Simulation summary

At the r2SCAN level, Ca5NpN5 (C2/m) shows a formation energy of -1.26 eV per atom.
At the r2SCAN level, BaPt$_6$Si$_4$ (P1, #1) shows a formation energy of -0.79 eV per atom.
According to r2SCAN, La$_3$MnGa$_3$Ge$_2$ (P$\bar{6}$2m, #189) has a formation energy of -0.69 eV per atom.
According to r2SCAN, RaSrAm2O6 (P21/m) has a formation energy of -3.03 eV per atom.